When the reaction O-Mn(iPr-amd)* + HCOOH → O-Mn(O2CH)* + HiPr-amd (co-reactant's ligand exchange; following O-H* + Mn(iPr-amd)2 → O-Mn(iPr-amd)* + HiPr-amd; the grafted Mn is bonded to one O and one OH of the surface; iPr-amd = N,N'-diisopropylacetamidinato) on OH-terminated α-cristobalite SiO₂(101), 4.9 single SiOH/nm² (cell cross-section 1.63 nm² parallel to the surface) is calculated with r2SCAN+rVV10, the ΔZPE_ads before reaction is 0.00 eV and the change in zero-point energy from the separated reactants to the separated products is 0.07 eV.